Computed values

V10Mo in C2/m, (100) surface, 15.9 Å film | r²SCAN-L | work function Φ 3.63 eV
Ti6VRh5 in Cmmm, (010) surface, 12.9 Å film | r2SCAN meta-GGA | work function Φ 4.43 eV
TiFeP in Pnma, No. 62, (001) slab, film thickness 10.1 Å | DFT (PBEsol) | work function Φ 3.83 eV
BaCd₂ in Imma, No. 74, (110) slab, film thickness 8.8 Å | DFT (PBEsol) | work function Φ 2.90 eV
ScW in P4/nmm, No. 129, (110) slab, film thickness 9.1 Å | r²SCAN+SOC | work function Φ 3.89 eV
SrCaGa2, (010) film, about 8 Å thick (on the ordered crystal's own axes), with Ba for the outermost Ca | DFT (PBEsol) | work function Φ 2.46 eV
Rh₅Al in Cmmm, No. 65, (010) slab, film thickness 11.4 Å | DFT (PBEsol) | work function Φ 5.01 eV
tantalum diarsenide, (101) film, ≈10-Å-thick layer | N12 | work function Φ 4.42 eV
ScGeO, (100) film, about 7 Å thick, orientation given in the ordered crystal's axes, with lutetium in place of the outermost scandium | DFT (PBEsol) | work function Φ 3.67 eV
Mn₃Cu₄Ge₂, (10-10) film, slab thickness of about 12 Å, surface indexed in the ordered cell | r2SCAN meta-GGA | work function Φ 4.35 eV
IrRhNi₂Al₄ in P4/mmm, No. 123, (110) slab, film thickness 6.2 Å | DFT (PBEsol) | work function Φ 4.85 eV
TiVC in I41md, (110) surface, 4.3 Å film | mBEEF | work function Φ 4.09 eV
Ca3PdAl3Ge2 in P-62m, (10-10) surface, 12.0 Å film | WC | work function Φ 2.45 eV
RuCo2Ni2Al5 in Cm, (11-20) surface, 4.1 Å film | r2SCAN meta-GGA | work function Φ 4.79 eV
Ti2WCo3Ge3 in Amm2, (010) surface, 5.2 Å film | HSE06 hybrid DFT (remark: doubtful) | work function Φ 3.91 eV
vanadium, (111) film, ~8 Å thick, outermost V replaced by W | DFT (PBEsol) | work function Φ 4.21 eV
InGaBi2, (110) film, about 13 Å thick (on the ordered crystal's own axes), with Sb for the outermost Bi | TASK | work function Φ 3.96 eV
Zr₄Zn₃Al in P4/mmm, No. 123, (110) slab, film thickness 6.5 Å | HSE06 hybrid DFT | work function Φ 3.86 eV
Sr₂NiCu in P6₃/mmc, No. 194, (101̄0) slab, film thickness 7.2 Å | r2SCAN meta-GGA | work function Φ 2.88 eV
Ta₈Zn, (110) film, ~14 Å thick, outermost Ta replaced by Ti | HSE06 hybrid DFT (remark: doubtful) | work function Φ 3.85 eV
hafnium diboride, (10-11) film, ≈15-Å-thick layer | r2SCAN meta-GGA | work function Φ 4.29 eV
bismuth dioxide in C2/c, No. 15, (001) slab, film thickness 9.3 Å | PBEsol+D3(BJ) | work function Φ 6.26 eV
Cr2GaN in R3m, (11-20) surface, 4.2 Å film | r2SCAN meta-GGA (remark: doubtful) | work function Φ 4.35 eV
LaPt2Ge in Pnma, (110) surface, 7.7 Å film | r2SCAN meta-GGA | work function Φ 3.62 eV
Pt₂NiCu₉ in P3̄m1, No. 164, (0001) slab, film thickness 6.3 Å | DFT-LDA (remark: doubtful) | work function Φ 5.41 eV
Rb₂PdPtO₄ in Amm2, No. 38, (010) slab, film thickness 12.1 Å | HSE06 hybrid DFT | work function Φ 3.99 eV
Au2In, (101) film, about 9 Å thick, with Bi for the outermost In | HSE06 hybrid DFT (remark: doubtful: this k-mesh is coarse for a metal) | work function Φ 4.06 eV
tantalum ditelluride in R3m, No. 160, sheet, layer count 2 | rVV10 | work function Φ 5.07 eV
Mn4AlSnC2 in P-6m2, (11-20) surface, 4.4 Å film | DFT (PBEsol) (remark: not the ground state) | work function Φ 4.29 eV
PdZrAs₂ in P4/nmm, No. 129, (100) slab, film thickness 13.5 Å | HSE06 hybrid DFT | work function Φ 4.56 eV
MgTi in P4/nmm, No. 129, (101) slab, film thickness 16.4 Å | rVV10 | work function Φ 3.73 eV
RuRh₂Pt₆ in C2/m, No. 12, (010) slab, film thickness 3.9 Å | optPBE-vdW | work function Φ 5.79 eV